DFT results

Compound & Symmetry & System & Method & Remark & Result \\
\hline
InGaAlAs3 & Imm2 & (100) surface, 8.3 Å film & HSE06 & - & calculated energy gap 1.71 eV \\
Na₃In₂CoO₆ & C2/m & - & HSE06 & - & calculated widest gap in the density of states around EF 4.039 eV; calculated HOMO-LUMO energy gap ΔEHL 4.039 eV \\
Ca₉Sn₂GeO₃ & P-3m1 & - & LDA & doubtful: it includes the strain energy of another functional's geometry & formation energy -1.81 eV atom⁻¹ \\
MgAg₃ & I4/mmm & (100) facet, 8.1 Å thick & r2SCAN & - & electron work function 4.02 eV \\
MgScAlO₄ & R3m & (11-20) facet, 8.2 Å thick & PBE & - & surface energy γ 1.18 J/m2 \\
T′-lanthanum cuprate & I4/mmm & (100) facet, 4.0 Å thick & PBEsol & - & surface energy γ 1.04 J/m2 \\
Ca₂MoWO₈ & I-4 & - & PBE0@PBE & - & calculated energy gap 6.19 eV \\
PdNiGe & Pmn2₁ & (100) facet, 3.9 Å thick & r2SCAN & - & density of states within about 0.2 eV of the Fermi energy 0.829 states/eV per atom \\